Within PBEsol, Cd<sub>3</sub>ZnHg<sub>2</sub>O<sub>6</sub> (C2/m, no. 12) (C2/m order with 33% unlike pairs) is found to have a heat of formation of -0.85 eV/atom.
CaBi<sub>2</sub>HfO<sub>6</sub> (R3, no. 146) was studied in WC (remark: doubtful: it includes the strain energy of another functional's geometry), where its heat of formation equals -2.32 eV/atom.
Y3ZnN (P4/mmm) was studied in SevenNet-0 (machine-learned potential), where its heat of formation equals -0.78 eV/atom.
Within MACE-MPA-0 (machine-learned potential), Y2CoIr2Rh (C2/m) is found to have a heat of formation of -0.67 eV/atom.
HfZnGa2 (P4/mmm) was studied in HSE06, where its heat of formation equals -0.43 eV/atom.
Within r2SCAN, Sc5Sb3S (P63/mcm) is found to have a heat of formation of -1.28 eV/atom.
Ga<sub>3</sub>AlSbAs<sub>3</sub> (P3m1, no. 156) was studied in PET-OMat-S (machine-learned potential), where its heat of formation equals -0.29 eV/atom.
Cu2Al4AsPSe4 (C222) was studied in HSE06 (remark: doubtful: it includes the strain energy of another functional's geometry), where its heat of formation equals -0.76 eV/atom.
Within SCAN, Ta<sub>4</sub>V<sub>6</sub>GeSi (P-3m1, no. 164) (remark: doubtful: it includes the strain energy of another functional's geometry) is found to have a heat of formation of -0.30 eV/atom.
KNaCdSnS<sub>4</sub> (I-4, no. 82) was studied in LAK (remark: doubtful: it includes the strain energy of another functional's geometry), where its heat of formation equals -1.08 eV/atom.
Within vdW-DF, Rb<sub>2</sub>CdGe (Cmcm, no. 63) (remark: doubtful: it includes the strain energy of another functional's geometry) is found to have a heat of formation of -0.28 eV/atom.
U<sub>2</sub>Ru<sub>3</sub>Al (P6<sub>3</sub>/mmc, no. 194) was studied in PBEsol, where its heat of formation equals -0.30 eV/atom.